## Cd2ZnS2Se (I-4m2, no. 119), (100) facet, 8.1-Å-thick slab
rev-vdW-DF2 results
calculated smallest direct gap: 1.506 eV